Simulation summary

crystal & space group & case & functional & enthalpy of mixing [meV per atom] & regular-solution interaction parameter [eV per shared site] & theoretical density [g cm⁻³] & excess volume relative to Vegard's law [%] \\
\hline
Ti3Al0.25Ga0.75 & #194 & chemically disordered alloy & r²SCAN & 0.6 & 0.013 & 5.17 & 0.0 \\